Computed values

Ru(acac)(CO)2 adsorbed on Al/Ru-terminated RuAl(110), acac: acetylacetonate by rev-vdW-DF2 => shortest bond from adsorbate Ru to surface Al 2.37 Å, shortest bond from adsorbate Ru to surface Ru 2.69 Å, shortest bond from adsorbate C to surface Ru 1.98 Å, shortest bond from adsorbate O to surface Ru 2.25 Å, longest C-C bond length within the adsorbate 1.52 Å, longest Ru-O bond length within the adsorbate 2.23 Å